DFT results

With PBEsol on HSE06 geometries, we obtain for a nearest-neighbor Al(Si)–Y(Hf) pair in HfSiO4 in #141 (charge -1, spin 1/2, about Cs symmetry, nucleus: Hf with 8 O at 2.02 to 2.30 Å, 4.47 Å from the atom with the most spin) (remark: the isotropic part lacks core polarization) an A_iso(¹⁷⁷Hf) of -2.25 MHz and a dipolar ¹⁷⁷Hf hyperfine coupling constant T (A∥ = a_iso + 2T) of -0.08 MHz.
With r²SCAN+rVV10, we obtain for the reaction Si-O + H2 → Si-H + H-O of one molecule with one Si-O bond in amorphous La2Si2O7 (at one 1.64 Å bond picked for a low product, with the attacked Si bonded to 4 O, and the leaving O to 1 Si and 2 La at angles of 96° and 108° to the bond) (remark: a learned potential made the glass; other bonds change too) a ZPE correction to the energy of the unreacted molecule next to the bond (relative to the free gas and bare glass) of 0.16 eV and a ZPE correction to ΔE_rxn (relative to the separated gas molecule and glass) of 0.23 eV.